First-principles data

According to DFT-r2SCAN, the (011) surface of Ir4GeSi3 (Pm) has a surface energy of 1.61 J/m2. According to DFT-r2SCAN, the (10-13) surface of Sc3MgNbP5 (P63mc) has a surface energy of 1.35 J/m2. According to DFT-PBEsol, the (110) face of Be₂NiV (Fm3̄m, no. 225) has a surface energy of 2.65 J/m2. At the r2SCAN+rVV10 level, the (214) face of ordered MgIn₀.₂₅Ga₀.₇₅SbSe (Pm, no. 6) shows a surface energy of 0.61 J/m2. At the r2SCAN+rVV10 level, the (112̄3) face of TaLiI₆ (R3̄, no. 148) shows a surface energy of 0.21 J/m2. At the r2SCAN+rVV10 level, the (111) face of Ir₃YB (Pm3̄m, no. 221) shows a surface energy of 2.42 J/m2. At the DFT-r2SCAN level, the (213) surface of YPaO4 (I41/amd) shows a surface energy of 1.17 J/m2. According to DFT-r2SCAN, the (211) surface of Cu2AuPSe4 (I-42m) has a surface energy of 0.26 J/m2. According to DFT-r2SCAN, the (010) face of InPbCaNaSe₄ (Imma, no. 74) has a surface energy of 0.38 J/m2. According to r2SCAN+rVV10, the (202̄3) face of GaInAc (P6₃mc, no. 186) has a surface energy of 1.08 J/m2. At the DFT-r2SCAN level, the (100) surface of TiRe2Al (Fm-3m) shows a surface energy of 2.33 J/m2. At the r2SCAN+rVV10 level, the (100) face of ordered Hg₀.₅Zn₀.₅O (I4̄m2, no. 119) shows a surface energy of 0.39 J/m2. According to DFT-r2SCAN, the (001) face of CaB₂C₂ (I4/mcm, no. 140) has a surface energy of 1.39 J/m2. At the DFT-PBEsol level, the (001) face of GaIn₈Ag₃ (C2, no. 5) shows a surface energy of 0.68 J/m2. According to r2SCAN+rVV10, the (001) face of InAsS₃ (Pnma, no. 62) has a surface energy of 0.15 J/m2. At the DFT-r2SCAN level, the (100) face of Ga₄In₄Tl₂Te₁₉ (P4̄, no. 81) shows a surface energy of 0.15 J/m2. According to r2SCAN+rVV10, the (130) face of MnMgS₂ (Pmn2₁, no. 31) has a surface energy of 0.70 J/m2. According to DFT-r2SCAN, the (310) face of cubic perovskite NbSrO₃ (Pm3̄m, no. 221) has a surface energy of 1.33 J/m2. At the DFT-r2SCAN level, the (100) face of Pd₆ZrLu (Fm3̄m, no. 225) shows a surface energy of 1.96 J/m2. According to r2SCAN+rVV10, the (041) face of YGe₂Si (Cmcm, no. 63) has a surface energy of 1.09 J/m2. According to DFT-r2SCAN, the (110) face of AlCuSi₂As₄ (I4̄, no. 82) (remark: perhaps lowered by a distortion) has a surface energy of 0.86 J/m2. At the DFT-r2SCAN level, the (20-1) surface of Cs2HgZn2GeTe6 (C2/c) (remark: perhaps lowered by a distortion) shows a surface energy of 0.26 J/m2. According to r2SCAN+rVV10, the (101̄4) face of MgBiSe₂ (R3̄m, no. 166) (remark: perhaps lowered by a distortion) has a surface energy of 0.15 J/m2. According to DFT-r2SCAN, the (111̄) face of ordered CaZr₀.₂₅Ti₀.₇₅SiO₅ (P1̄, no. 2) has a surface energy of 0.81 J/m2. According to DFT-r2SCAN, the (001) face of WSn₃O₆ (P1̄, no. 2) has a surface energy of 0.14 J/m2. At the DFT-r2SCAN level, the (110) surface of rock-salt InAs (Fm-3m) shows a surface energy of 0.53 J/m2. As measured, InAs (F-43m) has a surface energy of 0.43 J/m² (single crystal, (110) face, indentation). At the DFT-r2SCAN level, the (001) surface of Li11Nb12O36 (P1) (remark: perhaps lowered by a distortion) shows a surface energy of 1.04 J/m2. According to DFT-r2SCAN, the (112̄2) face of SnTi (P6₃/mmc, no. 194) has a surface energy of 1.05 J/m2. At the DFT-r2SCAN level, the (001) face of Ti₆ZnN₄ (Cmcm, no. 63) shows a surface energy of 2.18 J/m2. According to r2SCAN+rVV10, the (021) face of ZrTe₂Br₅ (C2/m, no. 12) has a surface energy of 0.21 J/m2. At the DFT-r2SCAN level, the (112̄0) face of CoFeSi₂ (R3, no. 146) shows a surface energy of 2.21 J/m2. At the DFT-r2SCAN level, the (100) face of IrAlSr₂O₆ (Fm3̄m, no. 225) shows a surface energy of 1.45 J/m2.